Computed values

1. the reaction AlH2* → AlH* + H* on Ru(0001): optB88-vdW//rev-vdW-DF2 (remark: the same calculation in rev-vdW-DF2 missed its lab check) activation barrier from the adsorbed reactant 0.07 eV
2. reaction Mo((CH3)3CN)2(N(CH3)2)2* → Mo((CH3)3CN)2(CH3NCH2)(N(CH3)2)* + H* on Mo(110) precovered with 9.1 H per nm², 1.75 nm² surface supercell: optB88-vdW//rev-vdW-DF2 (remark: the same calculation in rev-vdW-DF2 missed its lab check on clean surfaces' barriers) activation barrier from the adsorbed reactant 0.47 eV, energy of the transition state relative to the gas-phase reactant -3.73 eV, energy of the transition state less that on the clean surface, both relative to the gas 0.46 eV